Simulation summary

Q: What does GGA-PBEsol give for NaLiCdTiO4 (I-4) (+3% biaxial strain in the (001) plane, other dimensions held)?
A: The ε$_{s}$ is 9.

Q: What does r²SCAN give for SrAgPO4 (Cmcm)?
A: The ε$_{s}$ is 10.